- gaseous CoOBr, name: bromooxocobalt: binary-encounter-Bethe (BEB) theory on G0W0 levels//ωB97X-D3(BJ) (remark: not checked against measurements) total electron impact ionisation cross-section at 100 eV 8.74 Å², total electron impact ionisation cross-section at 200 eV 7.40 Å², total electron impact ionisation cross-section at 500 eV 4.69 Å², total electron impact ionisation cross-section at 1000 eV 2.96 Å²